First-principles data

Zr2AlN in P63/mmc, compare: mixture
functional: BEEF-vdW against the same mixture relaxed again
BEEF-vdW decomposition energy ΔEd (compound minus competing-phase mixture): 40 meV per atom

Ba3HfTa2S9 in No. 194, compare: mixture
functional: BEEF-vdW against the same mixture relaxed again
BEEF-vdW decomposition energy ΔEd (compound minus competing-phase mixture): 43 meV per atom

Ca2Pd6Al in No. 225, compare: mixture
functional: BEEF-vdW against the same mixture
BEEF-vdW decomposition energy ΔEd (compound minus competing-phase mixture): 19 meV per atom

Li2H in R-3m, compare: mixture
functional: BEEF-vdW against the same mixture relaxed again
BEEF-vdW decomposition energy ΔEd (compound minus competing-phase mixture): 50 meV per atom

Li4Ni3Ti2O9 in No. 12, compare: mixture
functional: BEEF-vdW against the same mixture relaxed again
BEEF-vdW decomposition energy ΔEd (compound minus competing-phase mixture): 29 meV per atom